U₂N₂Te (I4/mmm), (101) slab, 3.7 Å film; DFT-HSE06; largest single-site spin moment (m_max) 1.525 μ_B